Computed values

formula & system & theory & remark & result \\
\hline
polar orthorhombic (Pca21) HfO2 with Mg on 3.12% of the cation sites and Ta on 6.25% of the cation sites & 0 GPa, Hf29Ta2MgO64 quasirandom supercell, single configuration & r2SCAN+rVV10 & - & effective coordination of Ta atoms 6.7; mean bond length around Ta 2.046 Å; effective coordination of Hf atoms 6.7; mean bond length around Hf 2.129 Å; effective coordination of Mg atoms 6.3; mean bond length around Mg 2.157 Å \\
perovskite NaTaO3 & (111) film at +2% biaxial strain, space group P21/c & r2SCAN+rVV10 & not checked against measurements & Ta-site ECoN 6; maximum displacement of tantalum atoms from their ideal sites 0.00 Å; maximum displacement of oxygen atoms from their ideal sites 0.39 Å \\
(Mg, Ta) co-doped monoclinic Hf0.5Zr0.5O2 (P21/c) with 6.25% Mg and 12.5% Ta on the cation sites & 0 GPa, Hf13Zr13Ta4Mg2O64 quasirandom supercell, single configuration & r2SCAN+rVV10 & - & effective coordination of Ta atoms 6.3; mean bond length around Ta 2.032 Å; effective coordination of Hf atoms 6.7; mean bond length around Hf 2.123 Å; effective coordination of Zr atoms 6.7; mean bond length around Zr 2.134 Å \\